Computed values

DFT-PBEsol predicts that the Rh-Ag-Cu-Al compound Rh3AgCu2Al2 (Pmmm) (+0.8% [010] uniaxial strain) has a calculated energy gap of 0.00 eV. DFT-HSE06 predicts that SrSbAsO6 (P312) ([1-100]–[0001] shear strain: +4.5%) has a calculated min. direct gap of 5.165 eV and an optical transition energy (median) of 11.95 eV.